DFT results

intermetallic Co2Ni in No. 139 was studied in MS1, where its net magnetic moment μ equals 1.44 μB/atom. intermetallic Pu2Ni2Sn in No. 127 was studied in LDA+SOC (remark: not the ground state), where its net magnetic moment μ equals 1.73 μB/atom. intermetallic CeAgPb in No. 186 was studied in PBEsol, where its net magnetic moment μ equals 0.33 μB/atom. Within r2SCAN+rVV10, intermetallic Ir4Ni4Pd in No. 139 is found to have a net magnetic moment μ of 0.55 μB/atom. The (11-20) face of AcCuF6 (actinium copper fluoride) in No. 166 (thickness t = 3.6 Å) was studied in vdW-DF2, where its net magnetic moment μ equals 0.25 μB/atom. The (1 0 1) face of intermetallic CoNi5 in No. 123 (thickness t = 4.8 Å) was studied in PBEsol+SOC, where its net magnetic moment μ equals 0.91 μB/atom. Within PBEsol, the (1 0 0) face of CCr2Si2Y2 in No. 12 (thickness t = 8.5 Å) is found to have a net magnetic moment μ of 0.45 μB/atom. Within r2SCAN, the (1 0 0) face of intermetallic Fe8Zn in No. 139 (thickness t = 8.4 Å) is found to have a net magnetic moment μ of 2.52 μB/atom.